We ran PBEsol on a (010)-oriented surface of PtSi2 in No. 58 (12.0 Å film) and found that its WF is 4.7 eV.
We ran PBEsol+D3 on a (100)-oriented surface of Al3B2As5 in No. 44 (5.6 Å film) and found that its WF is 5.1 eV.
When the (10-10) surface of Nb3W2Mo4 in P-3m1 (3.9 Å film) is calculated with r2SCAN, the WF is 4.1 eV.
When a (11-20)-oriented surface of Zr4Sn2CN in No. 164 (6.6 Å film) is calculated with PBEsol, the WF is 3.5 eV.
When a film, in (100) orientation, of Ru4Ni3 (about 8 Å thick ({221} on the underlying cubic axes), with Rh for the outermost Ru) is calculated with HSE06, the WF is 4.7 eV.
We ran HSE06 on the (001) surface of Ru2Ir3Co2 in C2/m (15.6 Å film) and found that its WF is 5.4 eV.
We ran HISS+SOC on a (110) film of Sc3AuAl2 (about 10 Å thick, with In for the outermost Al) and found that its WF is 4.3 eV.
When a (110)-oriented surface of Au5Cu in No. 123 (4.0 Å film) is calculated with HISS (remark: doubtful), the WF is 5.2 eV.
When a (11-20)-oriented surface of MgTi5 in No. 187 (4.4 Å film) is calculated with HSE06, the WF is 3.2 eV.
We ran v2-sregTM on a (110)-oriented surface of Sc4ZrRu5 in No. 123 (9.0 Å film) and found that its WF is 4.2 eV.
When a (100)-oriented surface of HfTi2Al2 in No. 127 (11.1 Å film) is calculated with r2SCAN+SOC, the WF is 3.9 eV.
When a film, in (100) orientation, of Co2N (about 8 Å thick) is calculated with vdW-DF3-opt1, the WF is 4.8 eV.
When a film, in (100) orientation, of LaPdGaAl2 (about 9 Å thick ({100} on the underlying tetragonal axes)) is calculated with r2SCAN, the WF is 3.9 eV.
When a 2D sheet of Ag2RhCl6 in No. 148 (2 layers) is calculated with HSE06+D3(BJ), the WF is 7.6 eV.
When the (11-20) surface of LaGa2Ge2 in P-3m1 (8.8 Å film) is calculated with HSE06, the WF is 3.6 eV.
When a (11-20)-oriented surface of InAu2Sb in No. 187 (8.6 Å film) is calculated with LDA, the WF is 4.7 eV.
We ran r2SCAN on the (11-20) surface of PtNiO2 in R-3m (4.3 Å film) (remark: not the ground state; doubtful: the cell isn't fully relaxed) and found that its WF is 4.7 eV.
When a (100)-oriented surface of BaRh2GaAs in No. 107 (8.4 Å film) is calculated with BLYP, the WF is 3.5 eV.
We ran HSEsol on a (100)-oriented surface of Ti2NiAl in No. 139 (6.2 Å film) and found that its WF is 4.2 eV.
We ran r2SCAN on a (100)-oriented surface of ZrPd2Al5 in No. 139 (6.1 Å film) and found that its WF is 4.5 eV.
When a (111)-oriented surface of L12 TaRh3 in No. 221 (13.3 Å film) is calculated with HSE06, the WF is 4.8 eV.
We ran SOGGA on a (010)-oriented surface of Nb4Ni in No. 69 (8.6 Å film) and found that its WF is 4.3 eV.
We ran LDA on a (110)-oriented surface of CaYCu2Ga4 in No. 38 (5.3 Å film) and found that its WF is 3.8 eV.
We ran HSE06 on a (101)-oriented surface of Sc5Pt4Zn in No. 123 (13.0 Å film) and found that its WF is 3.8 eV.